crystal, space group, case, theory, remark, ⁶⁹Ga isotropic hyperfine coupling [MHz], ⁶⁹Ga anisotropic hyperfine parameter b (A∥ = a + 2b) [MHz]
wurtzite GaN, P63mc, "B on Ga's site next to Be on Ga's site, charge 0, spin 1/2, about Cs symmetry, nucleus: Ga with 4 N at 1.95 Å, 4.5 Å from the atom with the most spin, mean of 2 alike", hybrid DFT (HSE06), the isotropic part lacks core polarization, -4.66, 0.45
beta-Ga2O3, -, "defect pair of a calcium atom occupying a gallium lattice site and an iron atom occupying a gallium lattice site, charge -1, spin 5/2, on the Ga site with 6 O at a mean 2.00 Å and the Ga site with 6 O at a mean 2.00 Å, about C1 symmetry, nucleus: Ga with 4 O at 1.80 to 1.86 Å, 3.33 Å from the atom with the most spin", PBEsol on HSE06 geometries, the isotropic part lacks core polarization, 19.9, 1.42